First-principles data

WB4 (tungsten tetraboride) (space group P63/mmc, no. 194) was studied in Eliashberg theory (on r2SCAN's linear response, with PBEsol's spin-orbit correction), where its Sommerfeld constant from r2SCAN with any spin-orbit coupling correction included equals 1.35 mJ/(mol K²), its superconducting transition temperature from anisotropic Eliashberg theory in r2SCAN, including any correction for spin-orbit coupling equals 0.0 K, its electron-phonon coupling strength equals 0.20, its isotropic Eliashberg Tc equals 0.0 K, its λ⟨ω²⟩ (r2SCAN, with any SOC correction) equals 877 meV² and its ω_log (r2SCAN, with any SOC correction) equals 46.4 meV.
Ru2TaTi (space group Fm-3m, no. 225) was studied in Eliashberg theory (on r2SCAN's linear response, with PBEsol's spin-orbit correction), where its Sommerfeld constant from r2SCAN with any spin-orbit coupling correction included equals 11.22 mJ/(mol K²), its superconducting transition temperature from anisotropic Eliashberg theory in r2SCAN, including any correction for spin-orbit coupling equals 6.8 K, its electron-phonon coupling strength from r²SCAN with any correction for spin-orbit interaction equals 0.77, its superconducting critical temperature Tc (isotropic Migdal–Eliashberg, r2SCAN, with any spin–orbit coupling correction) equals 6.6 K, its relative width of the superconducting gap distribution on the Fermi surface in r2SCAN, with any spin-orbit coupling correction equals 62 % and its r2SCAN London penetration depth λL in the clean limit, including any SOC correction equals 57 nm.
S2SnTi (space group R-3m, no. 166) was studied in Eliashberg theory (on r2SCAN's linear response, with PBEsol's spin-orbit correction), where its Sommerfeld constant from r2SCAN with any spin-orbit coupling correction included equals 9.61 mJ/(mol K²), its superconducting transition temperature from anisotropic Eliashberg theory in r2SCAN, including any correction for spin-orbit coupling equals 6.3 K, its electron-phonon coupling strength equals 0.78, its superconducting critical temperature Tc (isotropic Migdal–Eliashberg, r2SCAN, with any spin–orbit coupling correction) equals 4.1 K, its relative width of the superconducting gap distribution on the Fermi surface in r2SCAN, with any spin-orbit coupling correction equals 149 % and its r2SCAN London penetration depth λL in the clean limit, including any SOC correction equals 52 nm.
GeS5Sc5 (space group C2/m, no. 12) was studied in r2SCAN with the coupling to phonons, where its Sommerfeld constant from r2SCAN with any spin-orbit coupling correction included equals 6.45 mJ/(mol K²).